Calculated properties

pseudobrookite iron(III) titanate; r²SCAN+U shifted to the HSE06 gap; threshold energy for direct absorption of 1 per micrometer: 3.66 eV; computed optical absorption onset relative to E_g: 0.10 eV; threshold energy for direct absorption of 10 per micrometer: 3.89 eV; optical absorption coefficient for vertical transitions at a wavelength of 589 nm: 0.00 per μm; photovoltaic efficiency limit of a 0.5 μm film from direct optical transitions: 0.7 %